Crystal; Symmetry; Case; Functional; Result
Fr3UBr6; P21/c; -; r2SCAN+U; "avg. Bader charge (Fr) 0.87 e; avg. Bader charge (U) 2.03 e; avg. Bader charge (Br) -0.77 e"
Cs2KLaBr6; P21/c; -; r2SCAN+rVV10; "magnitude of CQ(K) 0.684 MHz; max. NQR freq. (K) 0.358 MHz; Vzz(La) 1.69 ×10²¹ V/m²; EFG asymmetry (La) 0.46; magnitude of CQ(La) 8.42 MHz; max. NQR freq. (La) 1.77 MHz"
Cu2Au3Al2; Immm; -; DFT-r2SCAN; "optical reflectivity R at 450 nm 61 %; optical reflectivity R at 550 nm 61 %; optical reflectivity R at 633 nm 61 %; optical reflectivity R at 650 nm 62 %"
C4H9NO; P21/c; -; r2SCAN+rVV10; "44 component of the elastic stiffness tensor in Voigt notation 6.6 GPa; 55 component of the elastic stiffness tensor in Voigt notation 9.0 GPa; 66 component of the elastic stiffness tensor in Voigt notation 11.2 GPa; 15 component of the elastic stiffness tensor in Voigt notation -3.4 GPa; 25 component of the elastic stiffness tensor in Voigt notation 0.6 GPa; 35 component of the elastic stiffness tensor in Voigt notation -10.1 GPa"
GdCo2In; Pmma; 155Gd Mössbauer spectrum; DFT-r2SCAN; "Gd isomer shift relative to the SmPd3 source 0.32 mm/s; Gd quadrupole coupling constant 3.83 mm/s; Vzz(Gd) 8.71 ×10²¹ V/m²; EFG asymmetry (Gd) 0.74"
Ba2Si; Pnma; -; DFT-r2SCAN; "electron effective mass along the b axis 0.21 m0; me* along a 0.31 m0; electron effective mass along c 0.72 m0"
Nb6Mo5Pd; Immm; -; DFT-r2SCAN; "spectral width of the hyperbolic regime 0.00 eV; ⟨ε2^inter⟩ (800–2500 nm) 71"
Li2CaGdF8; I-4; -; DFT-r2SCAN; "magnetic polarization J 0.48 T; P(EF) 100 %"